Q: What does GGA-PBEsol give for C replacing Si (C_Si) in CaSi2 (R-3m) (6c silicon site, first neighbor another silicon atom 2.43 Å away) (remark: not checked against measurements)?
A: The formation energy above that of the most favorable C site, at the Ca-rich extreme where the formation energy of a native defect falls to zero is 0.88 eV, the formation energy above that of the most favorable C site, at the Si-rich extreme where the formation energy of a native defect falls to zero is 0.88 eV and the relative formation energy of C (most stable site = 0) at chemical potentials midway between the two limits is 0.88 eV.

Q: What does r²SCAN give for Hf0.25Zr0.75O2:Sr (Pca2₁, 3.12% cation-site substitution, 1.56% of O sites vacant for charge balance) (cell and ions relaxed to zero stress, single Zr24Hf7SrO63 SQS cell) (remark: not checked against measurements)?
A: The K_VRH is 199 GPa and the G_VRH is 101 GPa.

Task: estimate the r²SCAN+rVV10 result for single Ta atom on freestanding 1T-SnS2 monolayer with two S vacancies at nearest sites on opposite faces (transition-state structure for through-plane migration across the sheet).
Answer: deformation energy, E_def, of the 2D sheet 6.03 eV

Task: estimate the PBEsol ΔSCF on r²SCAN geometries result for Sb on Zr's site in monoclinic ZrO2 (P21/c) (charge -1, atom: O with 3 Zr at 2.12 to 2.20 Å and 1 Sb at 2.60 Å, 2.6 Å from the defect) (remark: such values missed their lab check).
Answer: ΔE_B(O 1s) relative to the same site in the perfect lattice -0.61 eV and O 1s core-level binding energy shift relative to the average over O sites in the perfect crystal -0.39 eV